First-principles data

* GaAlP2 (P3m1), neutral Al vacancy, 36-atom cell: PBE0 total spin moment ms of the cell 3 μB, largest atomic spin magnetic moment 0.299 μB